Relaxed structures from a DFT study of C on As's site at the As core of the 30° Shockley partial in BAs (F-43m)

They can include metastable forms and reference structures, such as a clean host or a free molecule. Learned potentials proposed many of the starting structures, and made any amorphous part.

The defect in the dipole's cell (As287B288C), relaxed in r2SCAN:
576
Lattice="18.0959 -16.6167 0.8433 17.1672 16.6167 -0.6945 0 0 13.5337" pbc="T T T"
As 10.551 7.944 -0.267
B 12.525 8.631 -0.17
B 24.258 8.652 -0.211
B 14.559 3.096 -0.056
As 14.516 5.17 -0.115
As 20.396 5.181 -0.094
B 16.474 5.862 -0.093
B 22.335 5.881 -0.139
As 16.461 7.936 -0.107
As 22.319 7.946 -0.148
B 18.418 8.625 -0.103
As 12.546 10.718 -0.149
As 18.429 10.698 -0.079
B 14.523 11.397 -0.088
B 20.381 11.388 -0.1
As 18.502 2.413 -0.02
B 20.439 3.111 -0.047
As 14.576 13.474 -0.019
As 20.414 13.458 -0.046
B 16.552 14.167 0.004
As 16.651 -0.352 0.09
B 12.742 0.32 0.096
B 18.584 0.34 0.067
B 10.927 -2.465 0.248
B 22.655 -2.407 0.223
As 10.82 -0.395 0.192
As 24.712 -5.855 0.379
B 9.038 -5.244 0.421
As 9.025 -3.201 0.432
As 26.689 -3.017 0.42
As 7.093 -5.918 0.5
B 26.684 -5.131 0.471
B 5.185 -2.471 0.594
B 28.71 -2.374 0.772
As 5.322 -0.393 0.755
B 3.414 0.338 0.844
As 34.789 -0.355 0.971
B 32.868 0.353 1.018
As 3.573 2.422 1.012
B 5.578 3.081 1.095
As 28.858 -0.294 1.155
As 5.607 5.169 1.166
B 29.117 3.188 1.296
As 29.139 5.239 1.324
B 7.585 5.851 1.321
B 25.251 5.919 1.443
As 25.237 7.969 1.45
B 9.566 8.659 1.389
As 9.57 2.279 1.49
As 27.183 2.524 1.487
As 11.537 5.136 1.493
As 23.32 5.198 1.539
As 13.507 7.933 1.537
As 21.432 2.422 1.644
B 11.553 3.035 1.56
B 23.358 3.13 1.581
As 17.465 5.175 1.608
B 13.509 5.846 1.555
B 19.415 5.869 1.597
As 19.399 7.94 1.584
B 15.475 8.623 1.58
B 21.348 8.637 1.554
As 15.493 10.702 1.605
As 21.357 10.708 1.572
B 17.458 11.391 1.621
B 21.529 0.35 1.728
As 15.563 2.41 1.66
B 17.511 3.103 1.658
As 17.506 13.467 1.684
B 19.466 14.16 1.673
B 17.759 -13.476 1.845
As 13.72 -0.362 1.804
As 19.595 -0.349 1.76
As 25.399 -0.294 1.751
B 9.532 0.137 1.809
B 15.658 0.339 1.77
As 15.8 -14.172 1.856
As 17.804 -11.403 1.908
B 19.767 -10.717 1.926
B 15.867 -7.944 1.947
As 15.849 -5.875 1.935
B 17.796 -5.185 1.923
As 17.748 -3.113 1.873
B 13.825 -2.432 1.887
B 19.694 -2.421 1.87
C 8.089 -0.602 1.899
B 13.916 -10.696 1.959
As 13.919 -8.633 1.978
As 19.783 -8.64 1.951
B 21.748 -7.954 1.994
As 21.739 -5.874 1.974
B 11.94 -5.201 1.992
B 23.702 -5.174 2.036
As 11.897 -3.134 1.95
As 23.667 -3.093 1.965
B 25.621 -2.357 2.021
As 25.696 -8.665 2.139
B 10.019 -7.963 2.079
As 10.005 -5.908 2.086
B 8.059 -2.232 2.058
As 27.679 -5.856 2.206
B 6.14 -5.208 2.209
As 6.169 -3.138 2.244
B 27.169 0.571 2.173
B 6.688 0.148 2.336
B 29.665 -5.194 2.374
As 29.709 -3.112 2.449
B 31.713 -2.44 2.523
As 2.413 -0.364 2.496
B 0.488 0.347 2.547
As 31.911 -0.354 2.694
B 30.031 0.351 2.776
As 6.618 2.306 2.756
As 30.085 2.455 2.928
B 28.168 5.929 3.036
B 8.579 3.035 3.087
B 26.209 3.289 3.138
As 8.583 5.134 3.056
As 26.207 5.294 3.131
B 10.55 5.849 3.149
As 10.554 7.948 3.115
B 22.341 5.878 3.242
As 22.321 7.944 3.232
B 12.525 8.635 3.214
B 24.265 8.639 3.168
As 12.544 10.722 3.237
As 12.593 2.388 3.297
As 24.325 2.46 3.277
B 14.553 3.093 3.324
B 20.446 3.108 3.334
As 14.513 5.168 3.267
As 20.4 5.179 3.287
B 16.472 5.861 3.289
As 16.461 7.935 3.275
B 18.418 8.626 3.279
As 18.431 10.699 3.301
B 14.52 11.399 3.299
B 20.385 11.39 3.282
As 20.425 13.462 3.337
B 18.605 0.342 3.444
B 24.361 0.369 3.39
As 18.508 2.414 3.36
As 14.57 13.477 3.371
B 16.544 14.167 3.392
As 18.717 -14.178 3.525
B 20.695 -13.485 3.548
As 10.719 -0.404 3.528
As 16.668 -0.351 3.464
As 22.475 -0.336 3.458
B 12.678 0.323 3.463
B 14.854 -13.464 3.573
As 14.884 -11.394 3.63
As 20.742 -11.411 3.617
B 16.835 -10.708 3.61
As 16.844 -8.635 3.634
B 18.799 -7.949 3.638
As 18.784 -5.875 3.625
B 14.866 -5.188 3.626
B 20.74 -5.187 3.646
As 14.818 -3.119 3.579
As 20.693 -3.113 3.588
B 16.756 -2.423 3.552
B 22.641 -2.407 3.61
B 22.719 -10.733 3.679
As 11 -8.64 3.744
As 22.738 -8.646 3.701
B 12.943 -7.946 3.681
As 12.926 -5.884 3.671
B 10.909 -2.452 3.651
B 24.709 -7.954 3.796
As 24.714 -5.856 3.761
B 9.011 -5.192 3.775
As 8.98 -3.103 3.759
As 26.704 -3.032 3.797
As 7.088 -5.916 3.877
B 26.69 -5.138 3.851
B 5.21 -2.476 3.983
B 27.231 0.567 3.999
B 28.738 -2.391 4.134
As 5.422 -0.401 4.055
B 3.468 0.333 4.159
As 34.764 -0.355 4.375
As 28.99 -0.317 4.416
B 32.838 0.352 4.429
As 3.583 2.417 4.375
B 5.587 3.07 4.436
As 5.612 5.166 4.527
B 29.136 3.196 4.645
As 27.214 2.516 4.717
As 29.146 5.243 4.696
B 7.587 5.85 4.698
B 9.566 8.66 4.773
As 9.618 2.351 4.886
B 11.587 3.077 4.949
As 11.554 5.161 4.878
As 23.317 5.199 4.931
B 13.521 5.859 4.94
B 25.249 5.921 4.854
As 13.514 7.94 4.92
As 25.237 7.97 4.85
B 21.34 8.621 4.937
As 25.525 -0.279 5.011
As 15.565 2.41 5.037
As 21.427 2.423 5.036
B 17.512 3.102 5.038
B 23.353 3.132 4.972
As 17.464 5.173 4.989
B 19.412 5.864 4.978
As 19.393 7.933 4.966
B 15.48 8.626 4.962
As 15.498 10.703 4.986
As 21.34 10.684 4.958
B 17.462 11.392 5.003
B 15.665 0.338 5.132
B 21.509 0.349 5.136
As 17.509 13.467 5.064
B 19.469 14.161 5.05
As 15.793 -14.172 5.246
B 17.755 -13.476 5.232
As 13.731 -0.362 5.154
As 19.583 -0.349 5.162
As 17.802 -11.402 5.293
B 13.92 -10.693 5.338
B 19.766 -10.715 5.308
As 19.783 -8.638 5.334
B 15.867 -7.943 5.33
As 15.848 -5.875 5.319
B 17.795 -5.185 5.307
As 11.906 -3.142 5.323
As 17.746 -3.114 5.258
As 23.68 -3.081 5.342
B 13.831 -2.432 5.262
B 19.691 -2.422 5.256
B 9.789 0.295 5.255
As 13.921 -8.631 5.36
B 10.018 -7.964 5.445
B 21.749 -7.951 5.375
As 10.006 -5.908 5.438
As 21.743 -5.869 5.357
B 11.943 -5.206 5.368
B 23.708 -5.167 5.416
B 25.646 -2.345 5.384
As 25.696 -8.665 5.521
As 27.676 -5.854 5.593
B 6.114 -5.255 5.6
As 6.117 -3.206 5.646
B 8.044 -2.554 5.551
B 29.659 -5.188 5.763
As 29.697 -3.101 5.844
As 2.445 -0.363 5.847
B 6.238 0.327 5.848
B 31.694 -2.433 5.914
As 8.035 -0.556 5.934
B 0.518 0.348 5.905
As 31.815 -0.34 6.108
B 29.862 0.385 6.198
As 6.536 2.388 6.163
As 30.035 2.469 6.318
As 8.573 5.137 6.442
B 28.173 5.917 6.416
B 8.569 3.031 6.481
B 26.27 3.12 6.51
As 26.241 5.204 6.507
B 10.551 5.85 6.534
As 10.553 7.948 6.498
B 22.334 5.877 6.627
As 22.316 7.939 6.617
B 12.528 8.634 6.596
B 24.257 8.641 6.554
As 12.547 10.72 6.617
B 24.511 0.381 6.738
As 12.623 2.402 6.683
As 18.501 2.413 6.744
As 24.347 2.442 6.652
B 14.572 3.103 6.709
B 20.439 3.109 6.718
As 14.522 5.176 6.651
As 20.394 5.179 6.672
B 16.479 5.864 6.673
As 16.462 7.937 6.659
B 18.418 8.624 6.664
As 18.426 10.697 6.687
B 14.524 11.398 6.678
B 20.378 11.383 6.668
As 14.576 13.475 6.747
As 20.406 13.454 6.723
As 16.65 -0.352 6.849
As 22.555 -0.336 6.819
B 12.792 0.331 6.844
B 18.583 0.34 6.83
B 16.551 14.167 6.77
As 18.725 -14.178 6.901
B 20.7 -13.486 6.92
B 16.752 -2.424 6.936
As 10.9 -0.385 6.919
B 14.83 -13.47 6.96
As 14.875 -11.397 7.014
As 20.745 -11.411 6.995
B 16.83 -10.71 6.994
As 16.843 -8.636 7.017
B 18.799 -7.948 7.021
As 18.786 -5.874 7.007
B 14.862 -5.189 7.009
B 20.743 -5.184 7.028
As 14.815 -3.119 6.962
As 20.7 -3.108 6.969
B 10.938 -2.47 7.024
B 22.655 -2.407 6.99
B 22.722 -10.738 7.054
As 10.994 -8.64 7.125
As 22.739 -8.648 7.08
B 12.941 -7.95 7.064
As 12.921 -5.887 7.054
As 24.712 -5.854 7.145
B 24.709 -7.953 7.178
B 9.05 -5.296 7.168
B 26.684 -5.131 7.237
As 9.05 -3.277 7.165
As 26.689 -3.017 7.187
As 7.089 -5.933 7.263
B 5.178 -2.475 7.371
B 28.711 -2.373 7.539
As 5.231 -0.373 7.505
B 3.35 0.349 7.591
As 34.789 -0.355 7.732
B 32.869 0.353 7.782
As 3.554 2.432 7.773
B 5.558 3.107 7.848
As 28.859 -0.294 7.922
As 5.598 5.186 7.923
B 29.117 3.19 8.063
As 29.139 5.241 8.091
B 7.582 5.854 8.086
B 25.251 5.915 8.21
As 25.238 7.963 8.217
B 9.567 8.66 8.156
As 9.647 2.363 8.266
As 27.183 2.525 8.254
B 11.605 3.089 8.331
B 23.358 3.128 8.348
As 11.562 5.169 8.261
As 23.319 5.196 8.306
B 13.526 5.865 8.323
As 13.515 7.944 8.305
B 15.48 8.629 8.347
B 21.341 8.622 8.322
As 21.342 10.685 8.34
As 15.569 2.412 8.427
As 21.43 2.422 8.411
B 17.514 3.103 8.425
As 17.466 5.174 8.375
B 19.413 5.864 8.364
As 19.394 7.933 8.352
As 15.495 10.706 8.372
B 17.458 11.393 8.389
B 19.46 14.161 8.441
As 8.095 -0.563 8.522
As 19.592 -0.349 8.527
As 25.399 -0.293 8.518
B 15.672 0.339 8.536
B 21.527 0.349 8.494
As 17.502 13.468 8.452
As 15.8 -14.172 8.621
B 17.758 -13.476 8.609
As 17.748 -3.113 8.64
B 19.694 -2.422 8.636
As 13.743 -0.361 8.57
B 9.907 0.312 8.581
As 17.803 -11.403 8.673
B 13.916 -10.696 8.726
B 19.767 -10.717 8.689
As 13.919 -8.633 8.744
As 19.782 -8.64 8.716
B 15.866 -7.945 8.713
As 15.848 -5.875 8.701
As 21.739 -5.873 8.74
B 17.796 -5.185 8.69
As 11.91 -3.141 8.718
As 23.667 -3.093 8.731
B 13.835 -2.433 8.653
B 10.022 -7.975 8.845
B 21.747 -7.954 8.757
B 11.944 -5.209 8.758
B 23.701 -5.173 8.802
B 25.621 -2.357 8.788
As 25.696 -8.662 8.905
As 10.013 -5.926 8.853
B 8.071 -2.569 8.85
B 27.17 0.572 8.94
As 27.679 -5.855 8.973
B 6.119 -5.252 8.979
As 6.131 -3.199 9.015
B 29.666 -5.193 9.141
As 29.71 -3.111 9.216
B 6.347 0.314 9.178
B 31.714 -2.439 9.29
As 2.394 -0.362 9.268
B 0.476 0.348 9.316
As 31.915 -0.353 9.461
B 30.034 0.351 9.544
As 6.558 2.382 9.534
As 30.085 2.456 9.695
As 8.577 5.136 9.823
B 28.167 5.931 9.806
B 8.579 3.027 9.863
B 26.209 3.289 9.906
As 26.206 5.294 9.9
B 10.552 5.851 9.918
As 10.553 7.95 9.883
B 24.266 8.631 9.937
As 24.325 2.46 10.044
As 14.52 5.174 10.036
B 22.341 5.875 10.01
As 16.462 7.937 10.043
As 22.32 7.939 10.001
B 12.527 8.637 9.982
B 18.418 8.625 10.047
As 12.544 10.723 10.004
B 20.384 11.386 10.05
As 12.613 2.399 10.073
As 18.508 2.413 10.129
B 14.566 3.1 10.095
B 20.446 3.107 10.102
As 20.399 5.178 10.055
B 16.477 5.863 10.057
As 18.43 10.699 10.07
B 14.521 11.4 10.067
As 14.569 13.477 10.139
As 20.422 13.46 10.104
As 16.668 -0.351 10.238
As 22.474 -0.336 10.225
B 12.736 0.329 10.248
B 18.605 0.341 10.214
B 24.361 0.369 10.157
B 16.544 14.168 10.161
As 18.71 -14.177 10.292
B 14.855 -13.464 10.341
B 20.684 -13.481 10.315
As 14.822 -3.119 10.348
B 16.758 -2.424 10.32
As 10.809 -0.391 10.326
As 14.884 -11.395 10.397
As 20.738 -11.407 10.384
B 16.835 -10.708 10.377
B 22.714 -10.726 10.446
As 16.844 -8.636 10.401
B 12.944 -7.947 10.449
B 18.8 -7.949 10.405
As 12.927 -5.886 10.44
As 18.784 -5.876 10.392
B 14.867 -5.189 10.394
B 20.74 -5.188 10.413
As 20.693 -3.114 10.355
B 10.924 -2.457 10.41
B 22.641 -2.407 10.377
As 11 -8.638 10.517
As 22.735 -8.642 10.467
As 24.714 -5.855 10.528
B 24.708 -7.953 10.563
As 7.09 -5.929 10.648
B 9.028 -5.231 10.559
B 26.69 -5.138 10.618
As 9.012 -3.166 10.561
As 26.704 -3.031 10.564
B 5.21 -2.478 10.752
B 27.232 0.566 10.766
B 28.739 -2.391 10.901
As 5.358 -0.394 10.871
B 3.428 0.338 10.949
As 34.766 -0.355 11.149
As 3.567 2.425 11.148
As 28.992 -0.317 11.183
B 32.84 0.352 11.2
B 5.561 3.101 11.221
As 5.602 5.183 11.302
B 29.136 3.196 11.413
As 27.215 2.516 11.485
As 29.146 5.243 11.465
B 7.583 5.852 11.468
B 9.565 8.66 11.542
As 11.553 5.16 11.647
B 25.25 5.922 11.623
As 25.237 7.971 11.622
As 9.614 2.35 11.657
B 11.584 3.077 11.717
B 23.353 3.132 11.74
As 23.318 5.2 11.699
B 13.52 5.859 11.708
B 19.413 5.864 11.746
As 13.513 7.94 11.688
As 19.394 7.933 11.735
B 15.48 8.626 11.73
B 21.34 8.622 11.705
As 21.342 10.685 11.725
As 25.525 -0.279 11.778
As 15.566 2.41 11.81
As 21.427 2.423 11.804
B 17.512 3.102 11.808
As 17.465 5.174 11.758
As 15.498 10.703 11.755
B 17.462 11.392 11.771
As 17.511 13.468 11.832
B 19.471 14.162 11.82
As 13.736 -0.362 11.948
As 19.583 -0.349 11.931
B 15.668 0.338 11.913
B 21.51 0.349 11.904
As 15.793 -14.173 12.015
B 17.755 -13.476 12.003
As 17.747 -3.114 12.026
B 13.834 -2.433 12.032
B 19.691 -2.422 12.024
B 9.78 0.294 11.999
As 17.802 -11.403 12.061
B 13.92 -10.693 12.106
B 19.766 -10.715 12.079
As 13.921 -8.631 12.129
As 19.783 -8.638 12.102
B 21.749 -7.952 12.145
B 15.868 -7.944 12.098
As 15.849 -5.875 12.087
As 21.743 -5.869 12.125
B 11.944 -5.205 12.137
B 17.796 -5.186 12.075
As 11.91 -3.14 12.095
As 23.68 -3.081 12.109
B 10.018 -7.961 12.226
As 10.007 -5.904 12.231
B 23.708 -5.167 12.184
B 25.646 -2.345 12.151
As 25.695 -8.664 12.288
B 8.043 -2.535 12.307
As 27.676 -5.854 12.36
B 6.117 -5.254 12.365
As 6.125 -3.206 12.412
B 29.658 -5.188 12.531
As 29.696 -3.102 12.612
As 2.451 -0.363 12.64
B 6.264 0.332 12.618
B 31.694 -2.433 12.682
As 8.048 -0.549 12.678
B 0.523 0.347 12.688
As 31.815 -0.341 12.877
As 6.531 2.389 12.922
B 29.862 0.384 12.966
As 30.036 2.468 13.086
B 8.553 3.026 13.25
As 8.568 5.132 13.208
B 28.174 5.917 13.186
B 26.27 3.12 13.278
As 26.241 5.205 13.276
B 10.544 5.844 13.301
As 24.348 2.442 13.42
B 24.511 0.382 13.505
As 12.606 2.388 13.455
As 22.556 -0.337 13.586
As 18.727 -14.179 13.674
B 14.831 -13.47 13.729
B 20.701 -13.488 13.699
As 14.814 -3.119 13.733
As 20.7 -3.108 13.736
B 16.751 -2.424 13.705
As 14.875 -11.397 13.782
As 20.745 -11.412 13.768
B 16.831 -10.71 13.762
B 22.722 -10.739 13.834
As 16.843 -8.637 13.785
B 12.94 -7.949 13.833
B 18.8 -7.949 13.789
As 12.92 -5.884 13.824
As 18.786 -5.874 13.775
B 14.862 -5.189 13.778
B 20.743 -5.184 13.796
As 10.995 -8.64 13.898
As 22.739 -8.649 13.853
B 24.709 -7.954 13.947
